Calculated properties

Task: estimate the DFT (PBEsol) result for Mn on Cu's site in theta-CuAl2 (space group I4/mcm) (remark: not checked against measurements).
Answer: Ω_rel -1.0 Å³, solute local moment 1.1 μ_B, difference in total spin moment between the defective and perfect supercells, M(defect) − M(perfect) 1.3 μ_B, dE_f/dε for biaxial strain in the (001) plane, tension positive -25 meV/% and ∂E_form/∂ε for [100] uniaxial loading with free lateral relaxation, tensile strain positive -8 meV/%

Task: estimate the hybrid DFT (HSE06) result for a substitutional Ga dopant paired with C at an interstitial site in diamond cubic silicon (space group Fd-3m, No. 227) (minimum-energy configuration at every charge state).
Answer: relaxation volume in charge state 0 11.0 Å³, (dE_f/dε_∥)_min over orientations, (001) biaxial strain, tension positive, q = 0 -160 meV/%, max. slope of formation energy vs. (001) biaxial tensile strain across orientational variants of the defect, charge 0 66 meV/%, strain derivative of the defect formation energy for uniaxial stress along [110] (tensile strain positive), charge state 0, minimum over defect orientations -75 meV/% and dE_f/dε for uniaxial stress ∥ [110] (ε > 0 in tension, q = 0, max. over orientations) 99 meV/%

Task: estimate the DFT (r2SCAN) result for Ga at an interstitial site in anatase titanium dioxide (space group I4_1/amd, No. 141) (at the global minimum of its migration energy profile) (remark: not checked against measurements).
Answer: V_rel (q = +3, EF = VBM) 11.8 Å³ and relaxation volume (charge state +3, electron reservoir at the CBM) 10.1 Å³

Task: estimate the DFT (r2SCAN) result for Li substituting for Al paired with H at an interstitial site in w-aluminum nitride (minimum-energy configuration at every charge state) (remark: not checked against measurements).
Answer: V_rel (q = -1, EF = VBM) 5.3 Å³, relaxation volume (charge state -1, electron reservoir at the CBM) -1.5 Å³, formation energy shift per percent of tensile biaxial (001) strain, q = -1, at EF = EV -202 meV/% and slope of defect formation energy vs. tensile strain, uniaxial stress along [100], charge -1, Fermi level at the valence band edge -72 meV/%

Q: What does DFT (r2SCAN) give for Ag substituting for Ga in α-gallium nitride (minimum-energy configuration at every charge state) (remark: not checked against measurements)?
A: The V_rel (q = -2, EF = VBM) is 9.4 Å³, the relaxation volume (charge state -2, electron reservoir at the CBM) is -2.1 Å³, the formation energy shift per percent of tensile biaxial (001) strain, q = -2, at EF = EV is -114 meV/% and the slope of defect formation energy vs. tensile strain, uniaxial stress along [100], charge -2, Fermi level at the valence band edge is -38 meV/%.

Q: What does DFT (r2SCAN) give for off-center Cl on the Al site in Al₂Ti (space group Cmmm) (Al at 4j, with b > a)?
A: The ΔV_rel, 216-site supercell is 8.2 Å³, the minimum interatomic distance between the defect atom and Ti is 2.37 angstrom, the off-centre displacement of the Cl defect atom from its site is 0.71 angstrom and the QTAIM charge of the Cl defect atom is -1.03 e.

Q: What does DFT (PBEsol) give for Ga substituting for Zr in rock-salt zirconium nitride (remark: not checked against measurements)?
A: The Ω_rel is -2.6 Å³, the dE_f/dε for biaxial strain in the (001) plane, tension positive is 71 meV/% and the ∂E_form/∂ε for [100] uniaxial loading with free lateral relaxation, tensile strain positive is 30 meV/%.

Q: What does DFT (r2SCAN) give for Al substituting for Zr paired with H at an interstitial site in monoclinic zirconia (minimum-energy configuration at every charge state) (remark: not checked against measurements)?
A: The relaxation volume in charge state 0 is -0.9 Å³, the formation energy sensitivity to equibiaxial tensile strain in the (001) plane for the defect with charge 0, ∂E_form/∂ε is 162 meV/% and the strain derivative of the defect formation energy under uniaxial tension along [100], charge state 0 is -2 meV/%.